Computed values

N2H4* → 2 NH2* on Cl-precovered Ru(0001) (5.9 Cl/nm²), simulation cell of 1.02 nm² in the surface plane
functional: rev-vdW-DF2
remark: this method missed its lab check on clean surfaces' barriers
reaction barrier measured from the adsorbed reactant: 0.49 eV
E_a of the reverse step, with the products adsorbed apart as the reference: 1.58 eV
transition-state energy relative to that on the clean surface, both referenced to the gas phase: 0.09 eV